Simulation summary

Fm-3m Ir(100) on Fm-3m SrO(100) by r2SCAN+rVV10 with HSE06 band edges (remark: this method failed a lab check: a barrier's change between two metals on one substrate) → Schottky barrier Φn 2.85 eV, Schottky barrier Φp 1.92 eV
Cd28O5S23 (P-4m2) by hybrid DFT (HSE06) → calculated minimum direct band gap 1.22 eV, calculated band gap including spin-orbit coupling 1.20 eV
hexagonal Ru(0001)/WC-type ZrTe(10-11) interface by r2SCAN+rVV10 → shortest nearest-neighbour distance across the interface 2.52 Å, Φ(Ru) − Φ(ZrTe) 1.85 eV
cubic LaS(100)/orthorhombic Ni3B(011) interface, lattice match 2 by r2SCAN+rVV10 → work of separation (WoS) 2.80 J/m², shortest nearest-neighbour distance across the interface 2.18 Å, Φ(LaS) − Φ(Ni3B) -2.87 eV
R3m MoS2(0001) on R-3 Y6WO12(11-20) by r2SCAN+rVV10 with HSE06 band edges → valence band discontinuity ΔEv (positive if higher in MoS2) -0.0115 eV, conduction band discontinuity ΔEc (positive if higher in MoS2) -3.02 eV
BeZn2P2 (P42/nmc) by DFT (r2SCAN) → incompressibility 76 GPa
Zr(0001) on Sr-ended SrHfO3(010) (orthorhombic perovskite structure) by r2SCAN+rVV10 → equilibrium interfacial distance d0 2.54 Å
Na on BeTe(001) by r2SCAN with HSE06 band edges (remark: this method failed a lab check: a barrier's change between two contacts on one III–V crystal; this method failed a lab check: a barrier's change between two nitrides or other such compounds on Si or Ge) → Schottky barrier Φn 1.14 eV, Schottky barrier Φp 1.27 eV
β-W(100)/orthorhombic BaH2(100) interface by r2SCAN+rVV10 (remark: this method failed a lab check: work of separation) → work of separation (WoS) 2.22 J/m²
Pa2SnO2 (I4/mmm) by DFT (r2SCAN) → incompressibility 115 GPa
InAlTeO6 (P321) by r2SCAN+rVV10 → density 6.20 g/cm³, E_hull (compound itself excluded from the hull) 19 meV/atom, E_coh per atom 4.92 eV per atom
monoclinic MgWO4(110)/cubic CdS(110) junction by r2SCAN+rVV10 with HSE06 band edges → valence band discontinuity ΔEv (positive if higher in MgWO4) -2.08 eV, conduction band discontinuity ΔEc (positive if higher in MgWO4) 0.622 eV
zinc-blende ZnTe(110)/delafossite CuCrO2(1-102) interface, lattice match 2 by r2SCAN+rVV10 → work of separation (WoS) 0.765 J/m², shortest nearest-neighbour distance across the interface 2.05 Å, interface dipole barrier 0.375 eV
Ag(001) on TiO2(101) (anatase structure) by r2SCAN+rVV10 → equilibrium interfacial distance d0 2.20 Å
junction between Cd0.5625Zn0.4375Te and MgTe, (001) orientation, at the in-plane lattice constant of Zn0.1875Cd0.8125Te by HSE06 with spin–orbit coupling → conduction band discontinuity ΔEc (positive if higher in MgTe) 0.838 eV, valence band discontinuity ΔEv (positive if higher in Cd0.5625Zn0.4375Te) 0.765 eV, calculated band gap Eg of Cd0.5625Zn0.4375Te 1.40 eV, calculated band gap Eg of MgTe 3.01 eV
I41/a BaMoO4(101) on P42/mnm GeO2(100) by r2SCAN+rVV10 with HSE06 band edges → valence band discontinuity ΔEv (positive if higher in BaMoO4) 2.91 eV, conduction band discontinuity ΔEc (positive if higher in BaMoO4) 4.69 eV